Simulation summary

We ran scalar-relativistic PBE0 on a pair of neutral Mg and Ar atoms in vacuum (lowest-energy state found, zero impact parameter, as a function of c.m. collision energy) (remark: not checked against measurements) and found that its closest-approach distance at 1000 eV is 0.4091 Å and its closest-approach distance at 3000 eV is 0.2467 Å.
We ran harmonic transition-state theory on RPBE//rev-vdW-DF2 on the reaction Ta(HCl)N* → TaN* + HCl* on N-terminated ε-TaN(10-11) (remark: freeing the products takes more than this barrier; only an estimate, as no saddle converged; a reactant or product has no intact minimum) and found that its log10 of the forward rate constant in s⁻¹ at 200 °C is 12.9, its log10 of the forward rate constant in s⁻¹ at 300 °C is 12.9 and its log10 of the forward rate constant in s⁻¹ at 400 °C is 12.9.